ordered AgI₁.₅Br₀.₅ (space group P1̄) by a photovoltaic cell's simulation (drift-diffusion, with HSE06's gap and AMSET on r2SCAN's bands) → optical-to-electrical conversion efficiency under 638 nm laser irradiation 41.3 %, FF under 638 nm laser irradiation 81 %, zero-bias spectral responsivity (SR) at a laser wavelength of 638 nm 507 mA/W, Voc under 638 nm laser irradiation 1.01 V
HoMoB4 (space group Pbam) by a photovoltaic cell's simulation (drift-diffusion, with HSE06's gap and AMSET on r2SCAN's bands) → optical-to-electrical conversion efficiency under 638 nm laser irradiation 1.8 %, FF under 638 nm laser irradiation 40 %, zero-bias spectral responsivity (SR) at a laser wavelength of 638 nm 515 mA/W, Voc under 638 nm laser irradiation 0.09 V
chalcopyrite BeGeAs₂ by a photovoltaic cell's simulation (drift-diffusion, with HSE06's gap and AMSET on r2SCAN's bands) → optical-to-electrical conversion efficiency under 638 nm laser irradiation 0.86 %, FF under 638 nm laser irradiation 66 %, zero-bias spectral responsivity (SR) at a laser wavelength of 638 nm 26 mA/W, Voc under 638 nm laser irradiation 0.51 V
LiSiB (space group F4̄3m) by a photovoltaic cell's simulation (drift-diffusion, with HSE06's gap and AMSET on r2SCAN's bands) → optical-to-electrical conversion efficiency under 638 nm laser irradiation 0.00 %